Computed values

Pb3S2Se (space group Immm) (uniaxial strain ∥ [100]: -1.5%) was studied in optB88-vdW (remark: without LO-TO splitting), where its highest Γ-point phonon frequency equals 196 cm⁻¹.

Within PET-OMat-S (machine-learned potential), InGa2N3 (space group I-4m2) (remark: without LO-TO splitting) is found to have a highest Γ-point phonon frequency of 618 cm⁻¹.